Relaxed structures from a DFT study of Te on Si's site at the perfect screw dislocation in Si (Fd-3m)

They can include metastable forms and reference structures, such as a clean host or a free molecule. Learned potentials proposed many of the starting structures, and made any amorphous part.

The defect in the dipole's cell (Si575Te), relaxed in r2SCAN:
576
Lattice="20.3435 -18.8596 1.9249 19.8426 18.8596 -1.9245 0 0 15.3992" pbc="T T T"
Si 28.884 9.827 -0.936
Si 13.284 8.961 -0.697
Si 26.652 9.078 -0.718
Si 13.278 6.606 -0.629
Si 15.506 9.76 -0.56
Si 24.411 13.01 -0.57
Si 17.763 5.87 -0.462
Si 24.435 5.926 -0.518
Si 19.973 9.036 -0.493
Si 22.194 9.843 -0.529
Si 15.509 12.114 -0.536
Si 22.189 12.201 -0.485
Si 17.724 12.925 -0.455
Si 19.98 6.679 -0.446
Si 17.789 3.517 -0.319
Si 17.706 15.28 -0.331
Si 19.915 16.099 -0.301
Si 19.855 18.45 -0.056
Si 13.57 -0.453 0.05
Si 15.735 0.361 -0.028
Si 39.068 0.375 -0.006
Si 5.595 0.443 0.08
Si 28.823 0.529 0.303
Si 34.751 3.555 0.337
Si 24.651 -3.505 0.392
Si 13.504 -2.812 0.362
Si 5.486 2.786 0.357
Si 26.875 -2.699 0.528
Si 11.319 -3.699 0.648
Si 7.717 3.508 0.606
Si 11.305 -6.017 0.727
Te 32.353 2.554 0.705
Si 7.709 5.882 0.701
Si 29.144 -6.675 0.83
Si 29.999 6.702 0.9
Si 30.008 9.056 0.948
Si 9.924 6.65 1.047
Si 9.925 9.014 0.965
Si 9.051 -6.676 1.054
Si 31.361 -5.908 1.168
Si 27.751 6.015 1.202
Si 12.161 9.757 1.183
Si 31.354 -3.533 1.252
Si 12.203 2.676 1.349
Si 27.715 3.698 1.288
Si 14.409 5.841 1.343
Si 25.543 9.853 1.253
Si 25.544 12.217 1.307
Si 6.763 -2.661 1.38
Si 16.633 6.637 1.437
Si 23.321 6.707 1.417
Si 16.628 8.992 1.383
Si 23.317 9.064 1.379
Si 18.847 9.801 1.43
Si 14.386 12.897 1.373
Si 4.545 -3.486 1.499
Si 33.596 -2.842 1.484
Si 14.424 3.483 1.492
Si 21.102 5.9 1.486
Si 18.841 12.156 1.466
Si 21.058 12.964 1.462
Si 10.286 -0.548 1.603
Si 18.913 2.73 1.639
Si 25.541 2.797 1.552
Si 21.122 3.544 1.622
Si 21.032 15.318 1.597
Si 33.486 -0.509 1.755
Si 25.51 0.436 1.843
Si 23.344 -0.383 1.919
Si 35.698 0.35 1.873
Si 2.199 0.414 1.901
Si 12.405 0.353 1.884
Si 18.991 0.381 1.905
Si 16.783 -0.434 1.955
Si 6.676 -0.337 2.026
Si 19.165 -16.134 2.173
Si 21.372 -15.31 2.197
Si 21.283 -3.54 2.208
Si 16.833 -2.786 2.187
Si 21.346 -12.954 2.333
Si 19.092 -6.697 2.34
Si 21.31 -5.893 2.348
Si 14.62 -3.588 2.292
Si 23.494 -2.725 2.252
Si 35.677 2.693 2.275
Si 4.362 3.575 2.283
Si 16.894 -12.207 2.381
Si 23.565 -12.149 2.407
Si 16.88 -9.849 2.432
Si 23.566 -9.791 2.439
Si 19.102 -9.052 2.383
Si 14.631 -5.942 2.425
Si 14.659 -12.976 2.478
Si 25.792 -6.628 2.51
Si 10.154 -2.77 2.515
Si 12.406 -9.083 2.637
Si 25.786 -8.984 2.575
Si 12.415 -6.736 2.64
Si 28.044 -3.491 2.573
Si 28.029 -5.862 2.694
Si 8.813 2.868 2.653
Si 28.809 0.595 2.832
Si 31.107 6.021 2.818
Si 8.71 0.562 2.93
Si 30.938 3.733 2.881
Si 28.883 9.848 2.932
Si 7.932 -5.86 3.046
Si 11.058 5.847 3.04
Si 32.51 -6.752 3.093
Si 7.946 -3.493 3.158
Si 30.254 -2.763 3.198
Si 28.787 2.905 3.187
Si 11.061 3.481 3.182
Si 13.283 6.631 3.226
Si 26.651 6.729 3.184
Si 13.278 8.992 3.157
Si 26.655 9.084 3.163
Si 24.431 5.934 3.344
Si 15.507 9.77 3.289
Si 22.192 9.835 3.317
Si 15.502 12.125 3.311
Si 24.41 12.999 3.269
Si 34.721 -3.608 3.414
Si 17.758 5.859 3.384
Si 19.976 6.671 3.4
Si 19.972 9.027 3.353
Si 22.189 12.192 3.361
Si 17.718 12.936 3.395
Si 36.928 -2.79 3.529
Si 3.397 -2.72 3.48
Si 15.563 2.694 3.474
Si 17.78 3.505 3.526
Si 24.436 3.58 3.477
Si 17.697 15.293 3.52
Si 22.232 2.765 3.572
Si 19.909 16.103 3.553
Si 26.773 -0.328 3.72
Si 3.243 -0.379 3.816
Si 36.873 -0.433 3.757
Si 15.607 0.353 3.83
Si 22.295 0.415 3.832
Si 32.493 0.38 3.776
Si 39.082 0.38 3.819
Si 19.832 18.453 3.816
Si 13.382 -0.46 3.932
Si 20.105 -0.405 3.859
Si 5.407 0.437 3.897
Si 22.496 -16.096 4.097
Si 18.049 -15.348 4.137
Si 17.954 -3.568 4.127
Si 20.166 -2.756 4.104
Si 30.39 -0.541 4.121
Si 24.641 -3.485 4.24
Si 13.491 -2.803 4.211
Si 5.473 2.795 4.207
Si 34.498 3.497 4.236
Si 18.007 -12.99 4.285
Si 24.687 -12.932 4.334
Si 20.228 -12.181 4.269
Si 20.222 -9.823 4.31
Si 22.445 -9.018 4.35
Si 15.757 -6.719 4.338
Si 22.441 -6.658 4.298
Si 17.976 -5.922 4.259
Si 15.758 -9.073 4.374
Si 24.664 -5.849 4.391
Si 26.862 -2.66 4.354
Si 32.271 2.693 4.435
Si 13.53 -12.214 4.469
Si 26.91 -12.15 4.504
Si 13.536 -9.865 4.519
Si 26.911 -9.795 4.516
Si 11.258 -3.522 4.463
Si 7.658 3.685 4.492
Si 11.263 -5.895 4.565
Si 7.669 6.003 4.566
Si 29.149 -6.684 4.683
Si 29.14 -9.043 4.759
Si 29.985 6.749 4.789
Si 9.929 9.023 4.815
Si 29.997 9.09 4.828
Si 9.045 -6.653 4.918
Si 9.921 6.665 4.891
Si 31.401 -6.018 5.001
Si 31.414 -3.696 5.066
Si 27.783 5.912 5.073
Si 12.159 9.774 5.057
Si 25.525 9.879 5.105
Si 6.774 -2.694 5.201
Si 12.214 2.646 5.226
Si 27.726 3.537 5.207
Si 14.409 5.827 5.189
Si 16.632 8.983 5.224
Si 23.309 9.067 5.233
Si 25.529 12.231 5.163
Si 14.385 12.908 5.225
Si 4.554 -3.503 5.336
Si 33.6 -2.804 5.33
Si 14.433 3.465 5.345
Si 21.094 5.903 5.337
Si 16.634 6.627 5.284
Si 23.31 6.711 5.271
Si 18.851 9.798 5.275
Si 18.847 12.155 5.307
Si 21.067 12.966 5.307
Si 25.522 2.792 5.426
Si 21.046 15.323 5.438
Si 8.693 0.531 5.45
Si 18.903 2.732 5.488
Si 21.111 3.549 5.473
Si 33.658 -0.438 5.622
Si 6.574 -0.371 5.73
Si 18.971 0.381 5.731
Si 25.683 0.446 5.669
Si 35.826 0.362 5.739
Si 16.781 -0.435 5.758
Si 23.462 -0.376 5.764
Si 2.196 0.412 5.799
Si 12.302 0.323 5.878
Si 19.174 -16.13 6.025
Si 21.382 -15.316 6.045
Si 16.827 -2.785 6.027
Si 14.616 -3.59 6.138
Si 21.29 -3.532 6.062
Si 23.506 -2.718 6.112
Si 35.664 2.701 6.087
Si 4.359 3.573 6.138
Si 21.354 -12.96 6.181
Si 16.881 -12.21 6.233
Si 19.099 -9.051 6.235
Si 19.094 -6.695 6.193
Si 21.314 -5.888 6.2
Si 14.659 -13.008 6.341
Si 23.572 -12.155 6.257
Si 16.877 -9.852 6.282
Si 23.566 -9.799 6.288
Si 14.632 -5.943 6.267
Si 25.793 -9.016 6.418
Si 12.407 -6.717 6.445
Si 25.788 -6.653 6.353
Si 28.012 -3.499 6.395
Si 8.823 2.753 6.358
Si 12.4 -9.071 6.466
Si 28.013 -5.867 6.536
Si 10.164 -2.88 6.511
Si 31.105 3.494 6.469
Si 30.365 -0.57 6.642
Si 31.127 5.865 6.6
Si 10.267 -0.575 6.784
Si 28.873 9.857 6.797
Si 7.915 -5.853 6.91
Si 30.262 -2.88 6.91
Si 11.041 5.842 6.882
Si 32.504 -6.731 6.986
Si 7.915 -3.491 7.04
Si 11.03 3.476 7.003
Si 26.639 6.741 6.993
Si 13.284 8.959 6.998
Si 26.645 9.09 6.992
Si 28.897 2.765 7.102
Si 13.278 6.605 7.068
Si 15.509 9.752 7.128
Si 15.515 12.103 7.142
Si 24.411 13.011 7.132
Si 17.764 5.869 7.238
Si 24.428 5.932 7.19
Si 19.973 9.035 7.206
Si 22.193 9.843 7.172
Si 22.189 12.201 7.215
Si 17.727 12.922 7.238
Si 34.711 -3.595 7.258
Si 3.419 -2.722 7.32
Si 15.579 2.703 7.334
Si 24.417 3.578 7.339
Si 19.98 6.679 7.255
Si 36.922 -2.789 7.388
Si 22.216 2.765 7.423
Si 17.79 3.517 7.384
Si 17.711 15.277 7.359
Si 19.92 16.097 7.392
Si 32.405 0.331 7.515
Si 22.287 0.411 7.64
Si 19.862 18.448 7.633
Si 3.377 -0.378 7.671
Si 20.081 -0.407 7.687
Si 26.665 -0.371 7.71
Si 36.872 -0.438 7.654
Si 15.737 0.362 7.673
Si 39.062 0.381 7.693
Si 13.572 -0.452 7.751
Si 5.599 0.441 7.777
Si 20.155 -2.757 7.95
Si 22.492 -16.094 7.959
Si 18.034 -15.34 7.975
Si 17.943 -3.566 7.974
Si 28.785 0.534 7.984
Si 18.012 -12.987 8.128
Si 20.23 -12.181 8.114
Si 22.438 -6.665 8.147
Si 17.966 -5.922 8.108
Si 24.645 -3.507 8.092
Si 13.505 -2.809 8.064
Si 5.49 2.784 8.054
Si 34.515 3.469 8.078
Si 24.689 -12.932 8.193
Si 20.223 -9.825 8.157
Si 15.75 -9.08 8.223
Si 22.444 -9.021 8.197
Si 15.746 -6.723 8.189
Si 24.661 -5.866 8.238
Si 26.866 -2.699 8.229
Si 32.297 2.643 8.235
Si 13.517 -12.224 8.306
Si 7.72 3.507 8.304
Si 26.904 -12.131 8.402
Si 13.52 -9.86 8.362
Si 26.908 -9.781 8.393
Si 11.304 -6.011 8.433
Si 11.319 -3.694 8.352
Si 7.709 5.881 8.4
Si 29.144 -6.675 8.528
Si 29.144 -9.038 8.611
Si 30.014 6.673 8.593
Si 9.924 6.648 8.745
Si 9.924 9.01 8.663
Si 30.018 9.035 8.652
Si 9.046 -6.654 8.775
Si 31.361 -5.91 8.865
Si 27.76 6.007 8.896
Si 12.161 9.751 8.88
Si 31.358 -3.537 8.951
Si 12.202 2.677 9.049
Si 27.749 3.688 8.978
Si 14.408 5.841 9.042
Si 25.539 9.857 8.961
Si 25.542 12.221 9.013
Si 6.764 -2.662 9.083
Si 16.632 6.637 9.135
Si 23.318 6.71 9.124
Si 16.627 8.992 9.077
Si 23.313 9.067 9.085
Si 18.846 9.8 9.128
Si 14.397 12.864 9.051
Si 4.546 -3.486 9.2
Si 33.594 -2.823 9.188
Si 14.422 3.484 9.191
Si 21.101 5.901 9.191
Si 18.84 12.155 9.163
Si 21.057 12.964 9.161
Si 10.286 -0.546 9.305
Si 18.908 2.731 9.346
Si 25.563 2.794 9.25
Si 21.116 3.545 9.333
Si 21.031 15.317 9.294
Si 33.482 -0.479 9.453
Si 25.501 0.433 9.547
Si 23.337 -0.385 9.622
Si 35.702 0.349 9.584
Si 2.205 0.414 9.595
Si 12.406 0.355 9.584
Si 18.99 0.381 9.608
Si 16.783 -0.434 9.657
Si 6.676 -0.338 9.727
Si 19.155 -16.127 9.869
Si 21.366 -15.308 9.895
Si 21.279 -3.543 9.908
Si 16.833 -2.787 9.887
Si 35.656 2.694 9.945
Si 21.346 -12.954 10.032
Si 19.088 -6.703 10.039
Si 21.307 -5.897 10.048
Si 14.62 -3.589 9.993
Si 23.49 -2.727 9.952
Si 4.364 3.574 9.978
Si 16.878 -12.223 10.077
Si 23.565 -12.15 10.106
Si 16.874 -9.864 10.128
Si 23.564 -9.793 10.138
Si 19.096 -9.059 10.082
Si 14.631 -5.944 10.125
Si 14.654 -13.028 10.173
Si 25.79 -6.632 10.209
Si 10.153 -2.766 10.219
Si 12.41 -9.088 10.337
Si 25.784 -8.987 10.274
Si 12.416 -6.739 10.34
Si 28.038 -3.502 10.269
Si 31.162 3.468 10.31
Si 28.027 -5.87 10.392
Si 8.812 2.868 10.353
Si 31.153 5.838 10.442
Si 28.805 0.557 10.505
Si 8.71 0.564 10.631
Si 28.893 9.828 10.63
Si 11.057 5.847 10.74
Si 32.511 -6.76 10.787
Si 7.929 -5.85 10.76
Si 28.908 2.861 10.814
Si 7.944 -3.484 10.868
Si 30.251 -2.788 10.896
Si 11.06 3.481 10.882
Si 13.282 6.63 10.926
Si 26.662 6.718 10.881
Si 13.277 8.991 10.857
Si 26.66 9.076 10.862
Si 24.439 5.93 11.044
Si 15.507 9.765 10.987
Si 22.187 9.838 11.02
Si 15.505 12.116 11.006
Si 24.405 13.002 10.972
Si 34.744 -3.656 11.075
Si 17.754 5.863 11.086
Si 19.973 6.674 11.102
Si 19.968 9.03 11.054
Si 22.185 12.195 11.063
Si 17.72 12.93 11.094
Si 36.938 -2.805 11.22
Si 3.396 -2.719 11.18
Si 15.559 2.695 11.175
Si 17.773 3.508 11.229
Si 24.458 3.575 11.176
Si 17.699 15.285 11.218
Si 22.246 2.764 11.274
Si 19.909 16.1 11.251
Si 36.901 -0.45 11.441
Si 26.774 -0.345 11.416
Si 3.243 -0.379 11.514
Si 32.518 0.313 11.505
Si 15.606 0.353 11.53
Si 22.296 0.414 11.537
Si 39.101 0.373 11.51
Si 19.837 18.449 11.515
Si 13.381 -0.461 11.632
Si 20.105 -0.406 11.562
Si 5.407 0.437 11.596
Si 22.5 -16.096 11.789
Si 18.031 -15.351 11.831
Si 17.953 -3.572 11.827
Si 20.165 -2.757 11.804
Si 30.389 -0.57 11.805
Si 24.637 -3.492 11.937
Si 13.49 -2.804 11.911
Si 5.472 2.795 11.906
Si 34.522 3.482 11.931
Si 18.005 -12.994 11.979
Si 24.686 -12.933 12.033
Si 20.225 -12.183 11.967
Si 20.219 -9.826 12.009
Si 22.442 -9.021 12.049
Si 15.755 -6.728 12.037
Si 22.438 -6.662 11.997
Si 17.974 -5.927 11.958
Si 13.535 -12.243 12.148
Si 15.756 -9.086 12.071
Si 24.661 -5.855 12.09
Si 26.857 -2.675 12.05
Si 32.325 2.621 12.126
Si 26.909 -12.154 12.203
Si 13.537 -9.889 12.213
Si 26.909 -9.8 12.215
Si 11.258 -3.524 12.163
Si 7.657 3.684 12.192
Si 11.264 -5.899 12.264
Si 7.668 6.003 12.267
Si 29.146 -6.695 12.381
Si 30.026 6.642 12.438
Si 29.139 -9.051 12.458
Si 9.928 9.022 12.516
Si 30.021 9.012 12.496
Si 9.05 -6.666 12.619
Si 9.921 6.664 12.592
Si 31.4 -6.037 12.699
Si 31.415 -3.721 12.76
Si 27.804 5.886 12.762
Si 12.158 9.77 12.759
Si 25.528 9.875 12.801
Si 6.77 -2.688 12.905
Si 12.211 2.647 12.927
Si 27.816 3.51 12.862
Si 14.407 5.828 12.89
Si 16.627 8.99 12.93
Si 23.31 9.066 12.931
Si 25.529 12.229 12.861
Si 14.392 12.885 12.929
Si 4.55 -3.501 13.038
Si 33.639 -2.922 12.996
Si 14.43 3.466 13.046
Si 21.095 5.904 13.036
Si 16.63 6.633 12.987
Si 23.313 6.709 12.968
Si 18.848 9.8 12.978
Si 18.844 12.157 13.012
Si 21.063 12.968 13.01
Si 25.583 2.782 13.104
Si 21.041 15.325 13.142
Si 33.752 -0.599 13.235
Si 8.69 0.532 13.152
Si 18.904 2.732 13.185
Si 21.114 3.549 13.169
Si 6.57 -0.367 13.433
Si 35.862 0.329 13.422
Si 18.97 0.381 13.432
Si 25.702 0.437 13.368
Si 16.779 -0.437 13.458
Si 23.472 -0.376 13.465
Si 2.199 0.411 13.499
Si 12.301 0.323 13.578
Si 19.184 -16.137 13.703
Si 21.388 -15.317 13.736
Si 16.826 -2.787 13.727
Si 35.72 2.678 13.743
Si 14.615 -3.595 13.837
Si 21.292 -3.533 13.762
Si 23.509 -2.719 13.811
Si 4.358 3.572 13.837
Si 21.353 -12.962 13.879
Si 16.882 -12.216 13.93
Si 19.098 -9.053 13.935
Si 19.093 -6.697 13.893
Si 21.314 -5.889 13.9
Si 14.66 -13.021 14.032
Si 23.571 -12.158 13.956
Si 16.876 -9.858 13.981
Si 23.564 -9.802 13.987
Si 14.631 -5.95 13.965
Si 25.79 -9.022 14.118
Si 12.406 -6.729 14.14
Si 25.784 -6.661 14.053
Si 28.004 -3.517 14.088
Si 8.821 2.754 14.059
Si 31.075 3.491 14.123
Si 12.405 -9.087 14.156
Si 28.008 -5.881 14.235
Si 10.163 -2.881 14.209
Si 30.358 -0.604 14.316
Si 31.142 5.862 14.331
Si 10.266 -0.576 14.482
Si 7.915 -5.856 14.604
Si 30.255 -2.906 14.601
Si 11.04 5.843 14.583
Si 32.505 -6.736 14.689
Si 7.914 -3.492 14.737
Si 11.028 3.476 14.704
Si 26.65 6.729 14.681
Si 28.893 2.763 14.837
Si 34.724 -3.63 14.963
Si 3.414 -2.72 15.022
Si 15.579 2.703 15.032
Si 24.441 3.571 15.014
Si 36.926 -2.801 15.088
Si 32.51 0.045 15.069
Si 22.232 2.763 15.109
Si 22.291 0.41 15.337
Si 36.881 -0.45 15.356
Si 3.373 -0.377 15.374
Si 20.084 -0.407 15.385
Si 26.692 -0.368 15.413
Si 20.157 -2.757 15.649
Si 22.491 -16.095 15.655
Si 18.074 -15.345 15.665
Si 17.944 -3.566 15.673
Si 18.012 -12.99 15.826
Si 20.231 -12.182 15.813
Si 22.44 -6.664 15.847
Si 17.966 -5.922 15.807
Si 24.688 -12.932 15.893
Si 20.224 -9.825 15.857
Si 15.752 -9.081 15.922
Si 22.445 -9.021 15.897
Si 15.746 -6.724 15.888
Si 24.663 -5.864 15.937
Si 13.523 -12.221 15.994
Si 26.903 -12.131 16.103
Si 13.52 -9.857 16.063
Si 26.907 -9.781 16.093
Si 29.143 -9.038 16.312
